Crystal & Space group & System & Functional & Result \\
\hline
TiIrSi & Pnma & dilute solid solution of antimony & DFT (r2SCAN) & heat of solution of Sb 0.78 eV; heat of solution of Sb at saturation 1.67 eV; change of volume by one atom of Sb 10.0 Å³ \\
(010) Ca2AlGe2 surface & Ibam & - & RPBE & adsorption energy of N by RPBE 0.11 eV \\
(10-1) Zr2IrZn surface & P2_1/m & - & DFT (r2SCAN) & work function 3.75 eV \\
Ti3O5 & C2/m & - & DFT (r2SCAN) & net magnetic moment 0.00 μB/atom \\
(13-41) MgAg6Zn6 surface & R-3 & - & DFT (r2SCAN) & surface energy 0.89 J/m2 \\
V5AlC2 & Immm & - & hybrid DFT (HSE06) & calculated band gap 0.00 eV \\
LiHfON & I4_1md & - & r2SCAN+rVV10 & bulk modulus 164 GPa \\
ilmenite-type NiMnO3 & R-3 & - & r2SCAN+U & formation energy -1.66 eV/atom \\
(121) YCoNi surface & Imma & - & DFT (r2SCAN) & surface energy 1.60 J/m2 \\
double perovskite NaBa2IO6 & - & - & hybrid DFT (HSE06) & calculated least direct gap 4.48 eV; calculated band gap with spin-orbit coupling 4.49 eV \\
Na2TlSb4 & Pbam & - & r2SCAN+rVV10 & formation energy -0.21 eV/atom \\
Ru36C & P-3m1 & NSP calculation & DFT (r2SCAN) & density 12.28 g/cm³; cohesive energy 6.28 eV/atom; states at Fermi level 0.792 per eV per atom \\
(010) Pd6S surface & P2_1/c & - & DFT (r2SCAN) & surface energy 1.01 J/m2 \\
Ir3Ge4 & Pnma & - & DFT (r2SCAN) & formation energy -0.29 eV/atom \\
Ca2SiO4 & Pbam & - & HSE06 with spin-orbit coupling where it matters, over all directions & mean electron effective mass 0.52 m_e \\
CaSe2O5 & Pbca & (021) surface & DFT (r2SCAN) & surface energy 0.49 J/m2 \\
Mg2VO4Br & Pbcm & - & DD-r2SCANH with spin-orbit coupling & excess of the least direct gap over the band gap by DD-r2SCANH 0.00 eV \\
RbCrF4 & C2/c & - & r2SCAN+U & calculated least direct gap 3.24 eV \\
Ga4SnSb2Se & I-4 & - & hybrid DFT (HSE06) & calculated least direct gap 0.50 eV; calculated band gap with spin-orbit coupling 0.30 eV \\
Cu2MgIn2S5 & Cm & - & DFT (r2SCAN) & volume 21.5 Å³/atom \\
AgIn3As2Se2 & P-4m2 & - & DFT (r2SCAN) & volume 28.3 Å³/atom \\
1T-TiTe2 & P-3m1 & (0001) surface, slab: large & RPBE & adsorption energy of OH by RPBE 1.63 eV \\
PtGe64 & R-3m & - & hybrid DFT (HSE06) & calculated band gap 0.46 eV \\
MgC2S2O6F6 & R-3 & - & the RPA on parting layers (on PBEsol's orbitals, with r2SCAN+rVV10's spacing and relaxation) & exfoliation energy by the RPA 4.0 meV/Å² \\